We ran LDA + Kubo-Greenwood on PBEsol geometries on carbon atoms inserted at random interstitial positions in Ta (Im3̄m) (mean over directions with stationary atoms, 12.0 defects for every 100 sites of the host lattice) (remark: not checked against measurements) and found that its ρ0 is 59.5 μΩ-cm and its residual resistivity per unit defect concentration is 5.0 μΩ cm per % of sites.
We ran r²SCAN + Kubo-Greenwood on PBEsol geometries on Al lattice sites left vacant at random in ZrAl₃ (I4/mmm) (D0_23 structure, 12.0 defects per 100 lattice sites, i.e. 16% of the Al sublattice, static lattice, orientationally averaged) (remark: not checked against measurements; a cell changed shape, which a film might not allow; not fully relaxed) and found that its ρ0 is 180 μΩ-cm and its residual resistivity per unit defect concentration is 15 μΩ cm per % of sites.
When a random distribution of Ti on the Al sublattice of TiAl₂ (Cmmm) (mean over directions with stationary atoms, defect-to-lattice-site ratio 6.2:100, or 9% of the aluminum positions) is calculated with PBEsol + Kubo-Greenwood (remark: not checked against measurements; run without spin, though such a defect may be magnetic), the ρ0 is 132 μΩ-cm and the residual resistivity per unit defect concentration is 21 μΩ cm per % of sites.
When Al lattice sites left vacant at random in TiAl₃ (I4/mmm) (D0_22 phase, defects on 16% of Al sites, or 12.0 per 100 total sites, no lattice vibrations, isotropic average) is calculated with r²SCAN + Kubo-Greenwood on PBEsol geometries (remark: not checked against measurements; the lattice partly rebuilt itself on relaxing; a cell changed shape, which a film might not allow; not fully relaxed), the ρ0 is 149 μΩ-cm and the residual resistivity per unit defect concentration is 12 μΩ cm per % of sites.
We ran r²SCAN + Kubo-Greenwood on PBEsol geometries on randomly placed Ge atoms on Si sites in CoSi2 (Fm-3m) (5.8 per 100 lattice sites, or 9% of the Si sites, atoms at rest, averaged over directions) (remark: not checked against measurements; the extrapolation to zero broadening is over 20% unsure; may be somewhat high, as the method gives the perfect crystal a resistivity too) and found that its ρ0 is 1.4 μΩ-cm and its residual resistivity per unit defect concentration is 0.24 μΩ cm per % of sites.
When a random distribution of Si on the Pd sublattice of Pd₂Si (P6̄2m) (mean over directions with stationary atoms, defect-to-lattice-site ratio 12.2:100, or 18% of the palladium positions) is calculated with PBEsol + Kubo-Greenwood (remark: not checked against measurements; part may come from the host's own distortion; the lattice partly rebuilt itself on relaxing; a cell changed shape, which a film might not allow), the ρ0 is 157 μΩ-cm and the residual resistivity per unit defect concentration is 13 μΩ cm per % of sites.
We ran r²SCAN + Kubo-Greenwood on PBEsol geometries on chemical (antisite) disorder in NbAl₃ (I4/mmm) (Strukturbericht D022, LRO S = 0.00 vs. 1 for complete order and 0 for random site occupancy, directional average without thermal displacements) (remark: not checked against measurements; a cell changed shape, which a film might not allow) and found that its ρ0 is 132 μΩ-cm.
When carbon atoms inserted at random interstitial positions in Rh (Fm3̄m) (mean over directions with stationary atoms, 2.9 defects for every 100 sites of the host lattice) is calculated with r²SCAN + Kubo-Greenwood on PBEsol geometries (remark: not checked against measurements), the ρ0 is 5.1 μΩ-cm and the residual resistivity per unit defect concentration is 1.8 μΩ cm per % of sites.
We ran r²SCAN + Kubo-Greenwood on PBEsol geometries on the amorphous phase of RuSi (liquid-quenched, without atomic vibrations) (remark: this method missed its lab check on glasses; the true value may be far higher, owing to localization; a learned potential made the glass) and found that its ρ_res is 407 μΩ-cm.
We ran LDA + Kubo-Greenwood on PBEsol geometries on amorphous Rh80B20 (melt-quenched, atoms at rest) (remark: the same calculation in r2SCAN missed its lab check on glasses; a learned potential made the glass) and found that its ρ_res is 76.2 μΩ-cm.
When hydrogen atoms inserted at random interstitial positions in Mo (Im3̄m) (mean over directions with stationary atoms, 3.0 defects for every 100 sites of the host lattice) is calculated with PBEsol + Kubo-Greenwood (remark: not checked against measurements), the ρ0 is 2.6 μΩ-cm and the residual resistivity per unit defect concentration is 0.87 μΩ cm per % of sites.
We ran PBEsol + Kubo-Greenwood on randomly placed Os atoms on Al sites in Os2Al3 (I4/mmm) (6.0 per 100 lattice sites, or 10% of the Al sites, begun with parallel moments, atoms at rest, averaged over directions, two spin channels in parallel) (remark: not checked against measurements; over 15% unsure, as the sampled cells differ; spin mixing could raise it) and found that its ρ0 is 210 μΩ-cm and its residual resistivity per unit defect concentration is 35 μΩ cm per % of sites.